Computed values

crystal; system; functional; remark; shortest axis of the pseudocubic unit cell [Å]; b_pc (a_pc ≤ b_pc ≤ c_pc) [Å]; longest pseudocubic lattice constant [Å]
antipolar orthorhombic (Pbca) Hf0.5Zr0.5O2 with Al on 3.12% of the cation sites and H on 1.56% of the anion sites; stress-free, one quasi-random Zr16Hf15AlO63H cell; DFT (LDA); not checked against measurements; 4.959; 5.000; 5.179